## PtO2N2 in R-3m, nitrogen vacancy (V_N), in equilibrium with the competing phases the host would decompose into
r2SCAN+rVV10 with HSE06 band edges results
formation energy at the VBM for charge state +1: 2.27 eV
formation energy at the VBM for charge state 0: 3.14 eV
formation energy at the VBM for charge state -1: 5.43 eV
formation energy at the VBM for charge state -2: 7.99 eV

## strontium titanium trioxide in R-3c, native oxygen interstitial (O_i)
r2SCAN with HSE06 band edges results
remark: further charges may be stable; By its imaginary polar vibration the perfect crystal would distort at 0 K, and these numbers are for the undistorted form
(2-/0) charge transition level above the VBM: 2.15 eV
(2-/0) charge transition level below the CBM: 1.25 eV

## AgTlTe in Pnma, nitrogen-on-tellurium substitution (N_Te), at the chemical potential limit most favorable to the defect
r2SCAN+rVV10 with HSE06 band edges results
remark: further charges may be stable
formation energy at the VBM for charge state +1: 4.51 eV
formation energy at the VBM for charge state -1: 4.72 eV

## cubic dysprosium sesquioxide, neutral dysprosium vacancy (V_Dy), under dysprosium-rich conditions, 24d position at fractional coordinates 0.28, 0, 0.25
r²SCAN results
E_f: 14.09 eV